r2SCAN+rVV10 predicts that the reaction AlMe3 → AlMe2* + Me* (dissociative adsorption) on adsorbate-free amorphous InGaZnO4 (1.16 nm² cell) (remark: one patch of a glass that a learned potential made) has a zero-point correction to the adsorption energy before reaction of 0.08 eV and a zero-point correction to the reaction energy (from the separated reactants to the product) of 0.09 eV.
LAK on r2SCAN geometries predicts that a Ga atom (bonded to 4 O; 3.80 Å from the defect) at an O vacancy holding one H (charge +1; as H on metal; the missing O was bonded to 1 In and 2 Ga; nearest metals Ga at 1.9 Å, Ga at 1.9 Å, In at 2.7 Å, Zn at 3.4 Å and In at 3.5 Å) in amorphous In-Ga-Zn oxide (In:Ga:Zn = 1:3:2) (remark: such values missed their lab check; a learned potential made the glass) has a quadrupole coupling C_Q of ⁷¹Ga of -14.0 MHz.
LDA + Kubo-Greenwood on PBEsol geometries predicts that randomly placed H atoms on C sites in TaC (Fm-3m) (2.9 per 100 lattice sites, or 6% of the C sites, atoms at rest, averaged over directions) (remark: not checked against measurements) has a residual resistivity of 32.7 μΩ cm and a residual resistivity per defect concentration of 11 μΩ cm per % of sites.
r2SCAN+rVV10 predicts that the etch step (*Si)(*SiH)2SiF + H2O(g) → (*SiH)2SiF(OH) + *SiH (H2O breaking the Si-Si back bond) on (110) surface of silicon with every outermost atom terminated by a single hydrogen atom (1.25 nm² cell) (remark: this method missed its lab check on barriers; a higher saddle may lie on the way) has an activation barrier (from the adsorbed state) of 1.27 eV, a transition-state energy (relative to the separated reactants) of 1.03 eV and a reverse barrier of 1.62 eV.
LDA on r2SCAN+rVV10 geometries predicts that a free-standing (100) film of 6 cation layers cut from polar orthorhombic (Pca21) HfO2 (polar axis c, with 1 × (O replaced by 2 F) on each face per 25 Å² cell) (remark: not checked against measurements) has a surface energy (mean of both faces, relative to the crystal and free HF and H2O at 0 K) of 0.10 J/m2, an energy relative to the bulk monoclinic (P21/c) phase and free HF and H2O at 0 K of 75.2 meV per cation, an energy of the crystal that it was cut from relative to the bulk monoclinic (P21/c) phase of 48.6 meV per cation, an energy change from the bare film (per O replaced by 2 F, taking up HF and giving off H2O, negative if favorable) of -2.855 eV and a magnitude of the difference between its faces' vacuum levels of 0.00 eV.
r2SCAN predicts that interstitial H in amorphous In-Zn-O with an In/Zn atomic ratio of 5/1 (mean over samples) (remark: a learned potential made the glass; not checked against measurements; the RPA puts such levels lower in energy) has a transition level below conduction band (+1/-1, between each charge's most stable site, counting only the hydride at -1) of -1.42 eV.
transition-state theory on rev-vdW-DF2//r2SCAN+rVV10 gives the reaction Ru(tmm)(CO)3 → Ru(tmm)(CO)3* (between the inhibitors; Ru(tmm)(CO)3 = tricarbonyl(trimethylenemethane)ruthenium) at a full inhibitor layer of isopropanol (bound by iPrOH → C3H7O* + ½ H2; 3.8 per nm²) on bare Ru(0001) (1.57 nm² cell, gas at 10 Pa) (remark: not checked against measurements; from a constrained structure, not a true saddle; other bonds change too; the top may be a constrained point on the way into the layer; with estimated vibrations) a log10 of the net rate per site in s⁻¹, ignoring competing reactions (150 °C) of -13.6, a log10 of the net rate per site in s⁻¹, ignoring competing reactions (250 °C) of -11.2 and a log10 of the net rate per site in s⁻¹, ignoring competing reactions (350 °C) of -9.5.
transition-state theory on ωB97M-V//r2SCAN+rVV10 predicts that the reaction C4H4N* + H* → pyrrole at a full inhibitor layer of pyrrole (bound by pyrrole + OH* → C4H4N* + H2O; 2.7 per nm²) on amorphous Al2O3 with 7.2 OH/nm² (1.11 nm² cell) (remark: r2SCAN+rVV10 missed its lab check on layers' densities and losses; one patch of a glass that a learned potential made; the slab has a lower form) has a log10 of the net rate per site in s⁻¹, ignoring competing reactions (150 °C) of 5.9, a log10 of the net rate per site in s⁻¹, ignoring competing reactions (250 °C) of 7.3, a log10 of the net rate per site in s⁻¹, ignoring competing reactions (350 °C) of 8.2 and a log10 of the net rate per site in s⁻¹, ignoring competing reactions (450 °C) of 8.9.
r2SCAN-D4//PBE0-D3(BJ) predicts that the gas-phase reaction RhCp(CO)(thf) → RhCp(thf) + CO (thf: tetrahydrofuran) (remark: not checked against measurements) has a bond dissociation enthalpy at 298 K of 242.0 kJ/mol.
r2SCAN+rVV10 predicts that the etch step *WCl4 + *Cl → WCl5(g) (the W is an adatom, and takes Cl from the terrace) on W(110) with 5.3×10¹⁴ Cl/cm² on its terrace (1.13 nm² cell) has a W-Cl distance at the transition state (a bond that the reaction forms) of 3.46 Å, a W-Cl distance at the transition state (a bond that the reaction breaks, shortest of 3) of 2.40 Å, a W-Cl distance at the transition state (a bond that the reaction breaks, longest of 3) of 4.30 Å and a lower bound on the transition state's imaginary frequency of 89 cm-1.
transition-state theory on rev-vdW-DF2//r2SCAN+rVV10 gives the reaction [C5H7O2]* + RuCpEt(CO)2 → [C5H7O2]Ru(C5H5)Et(CO)* + CO (RuCpEt(CO)2 = dicarbonyl(cyclopentadienyl)(ethyl)ruthenium) at a full inhibitor layer of acetylacetone (enol) (bound by Hacac + NH2* → C5H7O2* + NH3; 3.4 per nm²) on amorphous Si3N4 surface with 4.3 NH2 nm⁻² and 4.3 NH nm⁻² (1.16 nm² cell, gas at 10 Pa) (remark: not checked against measurements; an unconfirmed saddle; its edge-sharing tetrahedra may be unusually reactive; one patch of a glass that a learned potential made; the slab has a lower form; with estimated vibrations) a Arrhenius activation energy of the reaction from the adsorbed state (250 °C) of 2.15 eV, a log10 of the rate constant of the reaction from the adsorbed state in s⁻¹ (250 °C) of -9.3, a log10 of the reverse rate constant in s⁻¹ (250 °C) of 9.1 and a log10 of the reaction probability per collision (250 °C) of -22.7.
LAK + Landauer transport predicts that the Σ19 (532)[-111] symmetric tilt grain boundary in bcc Mo (remark: the same calculation in r2SCAN missed its lab check) has a specific resistance of 0.794 fΩ m², a mean electron reflection probability of 47.7 % and a Landauer conductance per area of 0.6007 ×10¹⁵ S/m².